Computed values

[DFT-HSE06] KH2PO3S (#8): theoretical smallest valence-to-conduction band gap at the same k-point = 6.000 eV
[DFT-r2SCAN] ordered Mg0.75Zn0.25O (#65), -1% biaxial strain parallel to (001): theoretical smallest valence-to-conduction band gap at the same k-point = 4.329 eV